Simulation summary

cubic Na₂S, biaxial ε∥ = +1.5%, (110) plane / PBEsol / bulk modulus: 27 GPa; vs experiment: unstrained Na2S (antifluorite, Fm-3m): bulk modulus 49.4 GPa (isothermal, literature value used as model input)
PdCdF₆ (space group R-3, rhombohedral) / PBEsol / bulk modulus: 30 GPa
PtAg (space group P4/mmm) / PET-MAD-S 1.6 (machine-learned potential) / bulk modulus: 151 GPa
HgZn₂S₃ (space group I-4m2, tetragonal) / PBEsol / bulk modulus: 72 GPa